Computed values

formula, symmetry, case, method, volume [Å³/atom]
GaBNP, C2/m, -, rev-vdW-DF2, 13.9
RbPbRhF₆, F4̄3m, at 4 GPa, r²SCAN, 13.8
C₇H₄BrNSe, P2₁, -, SevenNet-0+D3(BJ) (machine-learned potential), 12.5
RhPt3, Pm-3m, +2.4% biaxial strain in the (001) plane, HISS, 14.7
Sc₄In₃N₇, I4/mmm, at 3 GPa, GGA-PBEsol, 11.6
Al₈N₄AsP₃, Cm, +1.5% uniaxial strain along [010], OFR2, 15.0
MgIn₂SiN₄, I4̄2m, -, HSE06, 12.9
ReTiSe₄, Cmmm, -, OFR2, 21.2